L12 TiRh₃
functional: HSE06
density of states within about 0.4 eV of the Fermi level: 0.593 states/eV per atom

RuCuAl in F-43m, no. 216, Mo_Ru center, 25% Mo
functional: r²SCAN
lattice constant a: 5.663 Å
mean distance from the doped site to its 4 nearest neighbours: 2.433 Å
change in volume per atom: 1.866 %